First-principles data

We ran AM05 on hafnium substituting for tantalum in ScTaRuIr in F-43m (sublattice concentration 1/8) and found that its density of states within about 0.4 eV of the Fermi level is 0.805 states/eV per atom. When the MgCdSSe(11-20) surface in P3m1 (10.4 Å thin film) is calculated with GGA-PBEsol, the electron affinity is 4.0 eV. We ran r²SCAN+rVV10 on Mg2MnI3Br3 in P1 (remark: doubtful) and found that its electron effective mass is 1.64 m_e. When MgGa2GeN4 in Pmm2 is calculated with r2SCAN meta-GGA, the hole mass (harmonic mean over directions) is 1.238 m_e and the median energy of the optical transitions is 7.846 eV.